Calculated properties

We ran ωB97X-D3(BJ) on the gas-phase InF3 + BH3 ligand-exchange product complex before dissociation into InHF2 and BH2F (S = 0) and found that its S − ΣS(free reactants) at 298 K, 1 bar is -143.5 J/(mol K), its r(F–B) for the extra bond linking the two reactants is 1.52 Å, its order of the additional fluorine-boron bond between the two reacting species from Mayer analysis is 0.68 and its sum of Hirshfeld charges on the atoms of the first reactant is 0.13 e.
When the reactant complex of the gas-phase abstraction Zn(C2H5)2 + H → Zn(CH3CH)(C2H5) + H2 (doublet) is calculated with ωB97X-D3(BJ), the S − ΣS(free reactants) at 298 K, 1 bar is -79.6 J/(mol K), the r(Zn–H) for the extra bond linking the two reactants is 1.55 Å, the order of the additional zinc-hydrogen bond between the two reacting species from Mayer analysis is 0.94, the sum of Hirshfeld charges on the atoms of the first reactant is 0.19 e and the spin density summed over the first reactant's atoms is 0.98.
When the product complex of the gas-phase silylation Nb(N(CH3)2)5 + SiH4 → Nb(N(CH3)2)4(SiH3) + HN(CH3)2 (S = 0) is calculated with ωB97X-D3(BJ), the S − ΣS(free reactants) at 298 K, 1 bar is -156.4 J/(mol K) and the sum of Hirshfeld charges on the atoms of the first reactant is 0.15 e.
We ran ωB97X-D3(BJ) on the product complex of the gas-phase ligand exchange WCl6 + Al(CH3)3 → W(CH3)Cl5 + Al(CH3)2Cl (singlet) and found that its S − ΣS(free reactants) at 298 K, 1 bar is -160.9 J/(mol K), its r(W–H) for the extra bond linking the two reactants is 2.43 Å, its order of the additional tungsten-hydrogen bond between the two reacting species from Mayer analysis is 0.12, its r(Cl–Al) for the extra bond linking the two reactants is 2.46 Å, its order of the additional chlorine-aluminum bond between the two reacting species from Mayer analysis is 0.41 and its sum of Hirshfeld charges on the atoms of the first reactant is 0.01 e.
We ran ωB97X-D3(BJ) on an intermediate of the gas-phase ligand exchange RuCp2 + AlH3 → RuHCp + AlH2Cp (S = 0, new bonds formed and old bonds not yet broken) and found that its S − ΣS(free reactants) at 298 K, 1 bar is -134.1 J/(mol K), its r(Ru–Al) for the extra bond linking the two reactants is 2.38 Å, its order of the additional ruthenium-aluminum bond between the two reacting species from Mayer analysis is 0.59, its r(Ru–H) for the extra bond linking the two reactants is 1.69 Å, its order of the additional ruthenium-hydrogen bond between the two reacting species from Mayer analysis is 0.46 and its sum of Hirshfeld charges on the atoms of the first reactant is 0.00 e.
We ran ωB97X-D3(BJ) on the reactant complex of the gas-phase abstraction IrH(CO)4 + CH3 → Ir(CO)4 + CH4 (doublet) and found that its S − ΣS(free reactants) at 298 K, 1 bar is -71.6 J/(mol K), its sum of Hirshfeld charges on the atoms of the first reactant is 0.00 e and its spin density summed over the first reactant's atoms is 0.03.
We ran ωB97X-D3(BJ) on the gas-phase ZnCl2 + AlH3 ligand-exchange product complex before dissociation into ZnHCl and AlH2Cl (S = 0) and found that its S − ΣS(free reactants) at 298 K, 1 bar is -118.1 J/(mol K), its r(Zn–Al) for the extra bond linking the two reactants is 2.73 Å, its order of the additional zinc-aluminum bond between the two reacting species from Mayer analysis is 0.24, its r(Zn–H) for the extra bond linking the two reactants is 1.69 Å, its order of the additional zinc-hydrogen bond between the two reacting species from Mayer analysis is 0.54 and its r(Cl–Al) for the extra bond linking the two reactants is 2.23 Å.
We ran ωB97X-D3(BJ) on the gas-phase ZrF4 + AlH3 ligand-exchange product complex before dissociation into ZrHF3 and AlH2F (S = 0) and found that its S − ΣS(free reactants) at 298 K, 1 bar is -130.6 J/(mol K), its r(F–Al) for the extra bond linking the two reactants is 1.83 Å, its order of the additional fluorine-aluminum bond between the two reacting species from Mayer analysis is 0.57 and its sum of Hirshfeld charges on the atoms of the first reactant is -0.01 e.
We ran ωB97X-D3(BJ) on the reactant complex of the gas-phase protolysis NiCp2 + N2H4 → Ni(NH2NH)Cp + CpH (triplet spin state) and found that its S − ΣS(free reactants) at 298 K, 1 bar is -114.4 J/(mol K), its sum of Hirshfeld charges on the atoms of the first reactant is -0.01 e and its spin density summed over the first reactant's atoms is 2.00.
When the reactant complex of the gas-phase abstraction Al(CH3CH(CH3)O)(CH3)2 + CH3 → Al(CH3C(CH3)O)(CH3)2 + CH4 (S = 1/2) is calculated with ωB97X-D3(BJ), the S − ΣS(free reactants) at 298 K, 1 bar is -135.0 J/(mol K), the r(Al–C) for the extra bond linking the two reactants is 2.47 Å, the order of the additional aluminum-carbon bond between the two reacting species from Mayer analysis is 0.37, the sum of Hirshfeld charges on the atoms of the first reactant is -0.16 e and the spin density summed over the first reactant's atoms is 0.19.
When the reactant complex of the gas-phase reaction Mo(cyclo[CH2CHCHCHCHCHCH])(CO)2 + SiH3OH → MoH(cyclo[CH2CHCHCHCHCHCH])(OSiH3)(CO)2 (singlet; second reactant: a molecular model of a lone silanol, in its smallest model; surface modeled: silica) is calculated with ωB97X-D3(BJ), the S − ΣS(free reactants) at 298 K, 1 bar is -183.8 J/(mol K), the r(Mo–Si) for the extra bond linking the two reactants is 2.51 Å, the order of the additional molybdenum-silicon bond between the two reacting species from Mayer analysis is 0.70, the r(Mo–H) for the extra bond linking the two reactants is 1.71 Å, the order of the additional molybdenum-hydrogen bond between the two reacting species from Mayer analysis is 0.57 and the r(C–Si) for the extra bond linking the two reactants is 2.69 Å.
When the WCl5···cyclo[CH2SiH2CH2SiH2] reactant complex leading to W(CH2SiH2CH2SiH2Cl)Cl4 in the gas phase (doublet; second reactant: a molecular model of a carbosilane ring of two Si; surface modeled: a low-k organosilicate) is calculated with ωB97X-D3(BJ), the S − ΣS(free reactants) at 298 K, 1 bar is -169.4 J/(mol K), the r(W–Si) for the extra bond linking the two reactants is 3.24 Å, the order of the additional tungsten-silicon bond between the two reacting species from Mayer analysis is 0.17, the r(W–H) for the extra bond linking the two reactants is 1.94 Å, the order of the additional tungsten-hydrogen bond between the two reacting species from Mayer analysis is 0.30 and the sum of Hirshfeld charges on the atoms of the first reactant is -0.10 e.
When the reactant complex of the gas-phase oxygen transfer Ir(acac)(CO) + N2O → IrO(acac)(CO) + N2 (singlet; acac: acetylacetonate) is calculated with ωB97X-D3(BJ), the S − ΣS(free reactants) at 298 K, 1 bar is -158.7 J/(mol K), the Ir···N separation in the shorter of the additional bonds joining the reactants is 2.05 Å, the Mayer bond order of the shorter additional Ir-N bond between the two reactants is 0.62, the r(Ir-N) for the longer additional inter-reactant bond is 2.10 Å, the MBO(Ir–N) for the longer additional inter-reactant bond is 0.68 and the sum of Hirshfeld charges on the atoms of the first reactant is 0.18 e.
We ran ωB97X-D3(BJ) on the reactant complex of the gas-phase abstraction Ti(N(CH3)2)4 + H → Ti(CH3NCH2)(N(CH3)2)3 + H2 (S = 1/2) and found that its S − ΣS(free reactants) at 298 K, 1 bar is -113.2 J/(mol K), its r(Ti–H) for the extra bond linking the two reactants is 1.81 Å, its order of the additional titanium-hydrogen bond between the two reacting species from Mayer analysis is 0.58, its r(N–H) for the extra bond linking the two reactants is 1.74 Å, its order of the additional nitrogen-hydrogen bond between the two reacting species from Mayer analysis is 0.23 and its sum of Hirshfeld charges on the atoms of the first reactant is 0.05 e.
When the reactant complex of the gas-phase insertion Al(CH3CH(CH3)O)(CH3)2 + SiCl2 → Al(CH3CH(CH3)O)(SiCl2CH3)(CH3) (S = 0) is calculated with ωB97X-D3(BJ), the S − ΣS(free reactants) at 298 K, 1 bar is -196.2 J/(mol K), the r(Al–Cl) for the extra bond linking the two reactants is 2.19 Å, the order of the additional aluminum-chlorine bond between the two reacting species from Mayer analysis is 0.81 and the sum of Hirshfeld charges on the atoms of the first reactant is 0.12 e.
We ran ωB97X-D3(BJ) on the reactant complex of the gas-phase reaction Hf(MeCp)2(CH3)2 + Si(OH)2(OSiH3)2 → Hf(OSi(OH)(OSiH3)2)(MeCp)(CH3)2 + MeCpH (singlet; second reactant: a molecular model of a geminal silanol; surface modeled: silica; MeCpH: 1-methylcyclopentadiene) and found that its S − ΣS(free reactants) at 298 K, 1 bar is -193.0 J/(mol K) and its sum of Hirshfeld charges on the atoms of the first reactant is 0.06 e.
When the reactant complex of the gas-phase oxidative addition CuCl + CH3OH → CuH(CH3O)Cl (singlet) is calculated with ωB97X-D3(BJ), the S − ΣS(free reactants) at 298 K, 1 bar is -129.9 J/(mol K) and the sum of Hirshfeld charges on the atoms of the first reactant is -0.21 e.
We ran ωB97X-D3(BJ) on the reactant complex of the gas-phase ligand exchange Ir(EtCp)(cod) + Al(CH3)3 → Ir(CH3)(cod) + Al(EtCp)(CH3)2 (singlet; cod: 1,5-cyclooctadiene) and found that its S − ΣS(free reactants) at 298 K, 1 bar is -184.4 J/(mol K), its r(C–Al) for the extra bond linking the two reactants is 2.62 Å, its order of the additional carbon-aluminum bond between the two reacting species from Mayer analysis is 0.17 and its sum of Hirshfeld charges on the atoms of the first reactant is 0.19 e.
When the reactant complex (RC) for the ligand-exchange reaction AlF3 + Zn(C2H5)2 → Al(C2H5)F2 + Zn(C2H5)F in the gas phase (S = 0) is calculated with ωB97X-D3(BJ), the S − ΣS(free reactants) at 298 K, 1 bar is -174.5 J/(mol K), the r(Al–C) for the extra bond linking the two reactants is 2.30 Å, the order of the additional aluminum-carbon bond between the two reacting species from Mayer analysis is 0.33, the r(Al–H) for the extra bond linking the two reactants is 2.06 Å, the order of the additional aluminum-hydrogen bond between the two reacting species from Mayer analysis is 0.13 and the sum of Hirshfeld charges on the atoms of the first reactant is -0.22 e.
We ran ωB97X-D3(BJ) on the reactant complex for gas-phase abstraction from RhCl(PF3)2 by CH3 to give Rh(PF3)2 and CH3Cl (S = 1/2) and found that its S − ΣS(free reactants) at 298 K, 1 bar is -143.1 J/(mol K), its r(Rh–C) for the extra bond linking the two reactants is 2.08 Å, its order of the additional rhodium-carbon bond between the two reacting species from Mayer analysis is 0.92, its sum of Hirshfeld charges on the atoms of the first reactant is 0.13 e and its spin density summed over the first reactant's atoms is 0.97.
When the product complex of the gas-phase ligand exchange Co(acac)2 + AlH3 → CoH(acac) + AlH2(acac) (quartet; acac: acetylacetonate) is calculated with ωB97X-D3(BJ), the S − ΣS(free reactants) at 298 K, 1 bar is -148.9 J/(mol K), the r(Co–Al) for the extra bond linking the two reactants is 2.69 Å, the order of the additional cobalt-aluminum bond between the two reacting species from Mayer analysis is 0.20, the r(Co–H) for the extra bond linking the two reactants is 1.76 Å, the order of the additional cobalt-hydrogen bond between the two reacting species from Mayer analysis is 0.38 and the r(O–Al) for the extra bond linking the two reactants is 2.04 Å.
We ran ωB97X-D3(BJ) on the reactant complex of the gas-phase oxidative addition Ru(CH3)Cp(CO) + Si2H6 → Ru(SiH3)2(CH3)Cp(CO) (S = 0) and found that its S − ΣS(free reactants) at 298 K, 1 bar is -183.8 J/(mol K), its r(Ru–H) for the extra bond linking the two reactants is 1.60 Å, its order of the additional ruthenium-hydrogen bond between the two reacting species from Mayer analysis is 0.62 and its sum of Hirshfeld charges on the atoms of the first reactant is 0.17 e.
When the pre-reactive complex of WO2Cl2 and H2O in their gas-phase addition to form WO(OH)2Cl2 (S = 0) is calculated with ωB97X-D3(BJ), the S − ΣS(free reactants) at 298 K, 1 bar is -135.5 J/(mol K) and the sum of Hirshfeld charges on the atoms of the first reactant is -0.19 e.
We ran ωB97X-D3(BJ) on an intermediate formed when IrCl(CO)3 undergoes gas-phase ligand exchange with AlH(CH3)2 to yield IrH(CO)3 and Al(CH3)2Cl (off-pathway species, S = 0, with both reactant-side and product-side bonds) and found that its S − ΣS(free reactants) at 298 K, 1 bar is -177.9 J/(mol K), its r(Ir–Al) for the extra bond linking the two reactants is 2.75 Å, its order of the additional iridium-aluminum bond between the two reacting species from Mayer analysis is 0.20 and its sum of Hirshfeld charges on the atoms of the first reactant is 0.00 e.